Calculated properties

DFT-r2SCAN run on K4Te2(CO3) in P-6m2 finished: volume = 27 Å³/atom
DFT-HSE06 run on Mg2Ga2S5 in P-3m1, #164 finished: computed least direct gap = 2.29 eV
r2SCAN+rVV10 run on palladium(II) chloride in Imma, #74 finished: density = 4.42 g/cm³, energy above competing phases = 84 meV/atom, cohesive energy = 2.98 eV/atom; vs experimental value: PdCl2 (phase not stated): cohesive energy = 2.83 eV per atom (heats of formation); PdCl2 (rhombic, Pnnm): density = 4 g/cm³
r2SCAN+rVV10 run on potassium antimonide in P63/mmc, #194 finished: shear modulus = 8 GPa, Young's modulus = 19 GPa